{"formula": "Ni2Mn3TiP6O24", "sg": "P1, triclinic", "xc": "r2SCAN+U shifted to the HSE06 gap", "refractive index at long wavelengths": 1.91, "electronic permittivity": 3.66, "refractive index at 589 nm": 2.09, "birefringence at long wavelengths": 0.061, "birefringence at 589 nm": 0.247, "onset of direct absorption at 1 per μm [eV]": 2.34}